crystal & space group & method & Voigt–Reuss–Hill shear modulus [GPa] & Young's modulus (Voigt–Reuss–Hill average) [GPa] & elastic stiffness constant C$_{11}$ [GPa] & elastic stiffness constant C$_{12}$ [GPa] & elastic stiffness constant C$_{13}$ [GPa] & elastic stiffness constant C$_{33}$ [GPa] \\
\hline
Al3P2As & I-4m2 & MACE-MPA-0+D3(BJ) (machine-learned potential) & 41.27 & 108.8 & 164.4 & 49.33 & 83.61 & 132.8 \\
Ni$_{3}$TlTe$_{3}$ & P6$_{3}$/m & SevenNet-l3i5 (machine-learned potential) & 8.25 & 22.84 & 43.03 & 31.64 & 21.49 & 61.80 \\